DFT results

Compound & Symmetry & System & Theory & Shortest Ni–Se separation, defect charge 0 [Å] & off-center distance of the Ni dopant, charge state 0 [Å] \\
\hline
ordered Mg$_{0.25}$Zn$_{0.75}$Se & P$\bar{4}$3m, No. 215 & nickel at the zinc position, an ordered alloy & DD-RSH-CAM & 2.48 & 0.09 \\